DFT results

Within r2SCAN, In2Ga2Sn3 (#2) is found to have a DOS within ~0.2 eV of E_F of 0.383 states/eV per atom.
Within PET-OMat-S (machine-learned potential), Hf2TlC MAX phase is found to have a V/N of 18.0 A^3/atom.
Co4Ag3 (I4/mmm) was studied in EAM (force field), where its VRH shear modulus G equals 47.80 GPa, its Young's modulus (Voigt–Reuss–Hill average) equals 129.0 GPa, its elastic stiffness constant C11 equals 221.7 GPa, its elastic stiffness constant C12 equals 86.91 GPa, its elastic stiffness constant C13 equals 128.1 GPa and its elastic stiffness constant C33 equals 158.1 GPa.
K3SeO4F (I4/mcm) (+0.75% shear strain between [100] and [001]) was studied in PBE0@PBE, where its calculated band gap equals 6.94 eV.
Ti2Ta3Si4 (#14) was studied in PET-OMat-S (machine-learned potential), where its bulk elastic modulus equals 171 GPa.
Within LDA, NbWMn2 (#123) (P4/mmm configuration, 33% heteroatomic pairs) is found to have a DOS within ~0.4 eV of E_F of 1.360 states/eV per atom.
Cd2Hg2ZnSe5 (#119) (+2% axial strain in the [001] direction) was studied in PET-OMAD-S (machine-learned potential), where its E_strained − E_unstrained equals 0.893 meV per atom and its uniaxial stress (+ tensile, − compressive) equals 0.547 GPa.
Within mTASK, InSiO3 (#162) (constrained to the InGeO3 lattice) is found to have an effective mass of electrons of 0.33 m0.